First-principles data

| formula | system | functional | Ta–Br separation for the bond that undergoes scission in the reaction [Å] | Ta-Br MBO (bond broken on reaction) | H–O separation for the bond that undergoes scission in the reaction [Å] | H-O MBO (bond broken on reaction) | Ta–O separation for the bond created by the reaction [Å] | Ta–O Mayer BO (bond made in the reaction) |
|---|---|---|---|---|---|---|---|---|
| prereaction complex for gas-phase formation of Ta(OH)3Br2 and HBr from Ta(OH)2Br3 and H2O by protonolysis | multiplicity: singlet | ωB97X-D3(BJ) | 2.53 | 0.95 | 0.97 | 0.94 | 2.31 | 0.37 |